Compound	Symmetry	System	Functional	Remark	Result
Al2C	P63/mmc	-	PBEsol	-	softest optical mode frequency at q = 0 (negative if unstable) 73.27 cm^-1
Ca2TaNbO7	Cm	-	r²SCAN	-	heat of formation -3.22 eV/atom
Na2LiAsSe4	I-4	-	r²SCAN	doubtful	orientationally averaged electronic relative permittivity ε_r,∞ 5.049; long-wavelength index of refraction (isotropic average) 2.247
Pb3Si2Ge	Cm	-	PBEsol	-	calculated band gap 0.00 eV
Li2CaI4	Cmmm	-	r²SCAN	-	calculated band gap 4.32 eV
Pt2CuLi	Fm-3m	-	HSE06	-	heat of formation -0.34 eV/atom
Al2In2GaN5	R-3m	-	MACE-MPA-0 (machine-learned potential)	-	heat of formation -0.29 eV/atom
Pt4CuAgGa2	Cmmm	-	r²SCAN	-	heat of formation -0.42 eV/atom
VNbSiGe	Pmm2	at the lattice parameters of TiNbSiGe	r2SCAN-L	-	N(E) within ~0.2 eV of E_F 0.706 states/eV per atom; ⟨v_F⟩ 4.253 10⁵ m/s
AlGeS2	R-3m	-	r²SCAN	-	mean atomic volume 19.8 Å3/atom
V2SiMoC4	P3m1	-	PET-OMat-S (machine-learned potential)	-	bulk modulus 202 GPa
CsRbAu2H6	I-4m2	-	SevenNet-0 (machine-learned potential)	-	mean atomic volume 14.8 Å3/atom
Hf3CN2	Immm	at the lattice parameters of Ti3CN2	HSE12s	-	calculated band gap 0.00 eV
LiScPb2O6	R3	-	LDA	doubtful: it includes the strain energy of another functional's geometry	heat of formation -2.05 eV/atom
ordered Cs0.2K0.4Na0.4H	C2/m	-	r²SCAN	-	softest optical mode frequency at q = 0 (negative if unstable) 34.58 cm^-1
GaAl2B2N5	Cm	-	r²SCAN	-	softest optical mode frequency at q = 0 (negative if unstable) 182.3 cm^-1
Sr2IrAuC	P4/mmm	-	PBEsol	-	heat of formation -0.33 eV/atom
ordered TiPtNiIn0.5Al0.5	P-4m2	-0.5% [001] uniaxial strain	r2SCAN+rVV10	-	mean atomic volume 14.5 Å3/atom
Zr3Pt2NiGa3	P-62m	-	rev-vdW-DF2	doubtful: it includes the strain energy of another functional's geometry	heat of formation -0.89 eV/atom
ordered Mg0.5Zn0.5Se0.5S0.5	Cc	-	PBEsol	-	orientationally averaged electronic relative permittivity ε_r,∞ 5.464; long-wavelength index of refraction (isotropic average) 2.337
NaLiMgS2	P3m1	-	HSE06	-	calculated band gap 3.99 eV
Cd2La2CuAgP4	Cm	-	PBEsol	doubtful: the gap is so narrow that the bands may be inverted	directionally averaged hole effective mass (harmonic mean) 0.273 m0
NbIrZn	P-6m2	-	GAM	-	mean atomic volume 15.5 Å3/atom
WMo2STe3Se2	Cm	-1.5% equibiaxial strain in (001)	r2SCAN+rVV10	-	length of lattice vector a 17.28 Å; length of lattice vector b 3.344 Å; cell parameter along the c axis 7.269 Å; crystal density 7.675 g/cc; average nearest-neighbour interatomic distance 2.542 Å; minimum distance from Mo to its nearest neighbors 2.396 Å